First-principles data

## Cu in #225, Ti_Cu–S_Cu defect pair, 108-site cell, d_pair = 3.35 Å, site-to-site distance 3.57 Å, 4 host neighbors in common
RPBE on rescaled r2SCAN geometries results
remark: the same calculation in r2SCAN missed its lab check on indium's pairs in Cu and Ag
binding energy (positive for attraction): -0.089 eV